Simulation summary

W segregated at the Σ7 (321)[-111] symmetric tilt grain boundary in fcc Ir (0.83 nm² per solute atom) was studied in r2SCAN meta-GGA (remark: not checked against measurements), where its E_seg^FS (substitutional site in bulk Ir → most stable site on either fracture surface, negative = bound) equals -0.27 eV.